Computed values

AlGaIn2As2P2 (Pmm2, orthorhombic) (1 + 1 superlattice) was studied in PBE, where its ρ_calc equals 4.482 g/cm3, its ⟨dNN⟩ equals 2.479 Å, its lattice parameter a equals 4.109 Å, its lattice constant b equals 8.277 Å, its c lattice constant equals 5.862 Å and its mean bond length at the As site for 4-fold coordination equals 2.562 Å.
Within r2SCAN, the sodium silver chloride NaAgCl2 (Pmmm, orthorhombic) (3 + 3 superlattice) is found to have an electron band mass of 0.38 m_0.
Within PBE+D3(BJ), Ga2AsP (P-4m2, tetragonal) (3 + 3 superlattice) is found to have a calculated VBM–CBM gap of 1.06 eV. Experiment gives GaP0.5As0.5 (alloy, F-43m) a band gap of 2.05 eV.
Within PET-OMAD-S (machine-learned potential), the sodium lithium niobium oxide NaLiNb2O6 (R3, rhombohedral) (2 + 2 superlattice) is found to have a volume per atom of 11.4 Å3/atom.